Simulation summary

rhombohedral Sc<sub>4</sub>NiCu<sub>2</sub>Ga (R-3m, #166) was studied in r2SCAN, where its imaginary part of the interband dielectric function at 3 eV equals 10 and its imaginary part of the interband dielectric function at 5 eV equals 10.

Within HSE06, triclinic CrSn<sub>2</sub>F<sub>6</sub> (P-1, #2) is found to have a theoretical lowest direct bandgap of 4.09 eV and a bandgap calculated with spin–orbit coupling (SOC) of 4.07 eV.

Within r2SCAN+rVV10, rhombohedral Ba<sub>3</sub>Au<sub>2</sub> (R-3m, #166) is found to have a ρλ figure of merit along the worst transport axis of 82.7 ×10⁻¹⁶ Ω m².

Within r2SCAN, trigonal NaTlF<sub>4</sub> (P3<sub>1</sub>21, #152) is found to have a 6s orbital population per Tl atom (occupied states) of 0.6, a thallium 6s band centre (filled states only, valence band top at zero) of -4.45 eV, a 6p orbital population per Tl atom (occupied states) of 0.5, a thallium 6p band centre (filled states only, valence band top at zero) of -2.42 eV, a 2p orbital population per F atom (occupied states) of 5.6 and a fluorine 2p band centre (filled states only, valence band top at zero) of -1.31 eV.

Ag2TeS3 (Cc) was studied in r2SCAN, where its electron band mass equals 0.65 mₑ.

Within r2SCAN, monoclinic MnPt<sub>3</sub>Ga<sub>2</sub> (C2/m, #12) is found to have a 3d orbital population per Mn atom (occupied states) of 5.5, a centre of gravity of the occupied Mn 3d states with respect to the Fermi energy of -3.35 eV, a 5d orbital population per Pt atom (occupied states) of 9.0, a centre of gravity of the occupied Pt 5d states with respect to the Fermi energy of -4.17 eV, a 4s orbital population per Ga atom (occupied states) of 1.1 and a centre of gravity of the occupied Ga 4s states with respect to the Fermi energy of -8.00 eV.

orthorhombic Pr<sub>2</sub>Zn<sub>3</sub>Ge<sub>6</sub> (Cmcm, #63) was studied in r2SCAN, where its ⟨ε<sub>2</sub>^inter⟩ (800–2500 nm) equals 27.

Within r2SCAN+rVV10, orthorhombic CsYbGaTe<sub>3</sub> (Cmcm, #63) is found to have a net magnetization of 0.0 μB per atom.

Within r2SCAN+rVV10, BaTiTe3 (P63/mmc) is found to have an imaginary part of the interband dielectric function at 3 eV of 8.7 and an imaginary part of the interband dielectric function at 5 eV of 8.1.

monoclinic NaGeTaO<sub>5</sub> (C2/c, #15) was studied in r2SCAN, where its K/μ equals 1.72, its longitudinal wave speed c<sub>L</sub> equals 5.29 km s⁻¹, its transverse speed of sound equals 3.03 km s⁻¹, its average elastic wave velocity v<sub>m</sub> equals 3.36 km s⁻¹, its Debye characteristic temperature equals 428 K and its lower limit of lattice thermal conductivity equals 1.2 W/m-K.

Within r2SCAN+rVV10, the 237Np Mössbauer spectrum of monoclinic Tl<sub>3</sub>Bi<sub>2</sub>NpSe<sub>6</sub> (C2/m, #12) is found to have a chemical isomer shift of neptunium with respect to NpAl<sub>2</sub> of 21 mm/s.

Within r2SCAN, rhombohedral Ni<sub>3</sub>RhS<sub>6</sub> (R3, #146) is found to have a 3d orbital population per Ni atom (occupied states) of 8.5, a centre of gravity of the occupied Ni 3d states with respect to the Fermi energy of -3.00 eV, a 4d orbital population per Rh atom (occupied states) of 7.8, a centre of gravity of the occupied Rh 4d states with respect to the Fermi energy of -3.35 eV, a 3p orbital population per S atom (occupied states) of 4.5 and a centre of gravity of the occupied S 3p states with respect to the Fermi energy of -4.07 eV.

Within r2SCAN, Rb3KMg2Sn2 (Pm) is found to have an electric field gradient V<sub>zz</sub> at K of -0.99 ×10²¹ V/m², a quadrupole asymmetry parameter for potassium of 0.59, an unsigned quadrupole coupling constant (QCC) of K of 1.45 MHz, a highest K NQR frequency of 0.764 MHz, an electric field gradient V<sub>zz</sub> at Mg of -4.03 ×10²¹ V/m² and a quadrupole asymmetry parameter for magnesium of 0.09.

Within r2SCAN, B2 CsF is found to have a r²SCAN bandgap excluding SOC of 6.75 eV. Measurements on CsF (rocksalt, Fm-3m) find a band gap of 9.9 eV.

Within r2SCAN, Na2Ti2As2O (I4/mmm) is found to have a formation energy per atom of -1.4 eV/atom.

Sr2AlUO6 (Fm-3m) was studied in r2SCAN+U, where its theoretical lowest direct bandgap equals 2.98 eV and its bandgap calculated with spin–orbit coupling (SOC) equals 2.68 eV.

trigonal NaInNpBr<sub>6</sub> (P-31c, #163) was studied in r2SCAN+rVV10, where its net magnetization equals 0.3 μB per atom.

tetragonal SrMnF<sub>4</sub> (I4/mcm, #140) was studied in r2SCAN+U shifted to the HSE06 gap, where its static index of refraction (electronic only) equals 1.49, its ε<sub>∞</sub> equals 2.21, its n(589 nm) equals 1.50, its Δn(λ → ∞) equals 0.002, its 589 nm birefringence equals 0.002 and its reciprocal dispersive power equals 83.

Within r2SCAN, Ca6PdAu5 (Cmmm) is found to have a formation energy per atom of -0.8 eV/atom.

monoclinic HgMn<sub>5</sub>Cl<sub>12</sub> (C2/m, #12) was studied in r2SCAN+U+rVV10 shifted to the HSE06 gap, where its static index of refraction (electronic only) equals 1.85, its ε<sub>∞</sub> equals 3.44, its n(589 nm) equals 1.89, its Δn(λ → ∞) equals 0.053, its 589 nm birefringence equals 0.058 and its reciprocal dispersive power equals 34.

orthorhombic MgInGaS<sub>4</sub> (Imma, #74) was studied in r2SCAN, where its m<sub>e</sub>* (DOS) equals 0.17 mₑ, its effective density of states in the conduction band at 300 K equals 1.8e+18 cm^-3, its E<sub>CB2</sub> − E<sub>CB1</sub> equals 0.32 eV, its m<sub>h</sub> equals 1.1 mₑ, its m<sub>h</sub>* (DOS) equals 4.2 mₑ and its effective density of states in the valence band at 300 K equals 2.2e+20 cm^-3.

L21 ScNi<sub>2</sub>In was studied in r2SCAN, where its real permittivity ε′ at 633 nm equals -3.2 and its ε″(633 nm) equals 14.

Within r2SCAN+rVV10, C7H9N (P43) is found to have a cell volume per atom of 8 Å³/atom.

Within r2SCAN+U, BaCo2Sn4O11 (C2/c) is found to have a 5p orbital population per Sn atom (occupied states) of 0.9, a tin 5p band centre (filled states only, valence band top at zero) of -4.67 eV, a 2p orbital population per O atom (occupied states) of 5.1 and an oxygen 2p band centre (filled states only, valence band top at zero) of -3.15 eV.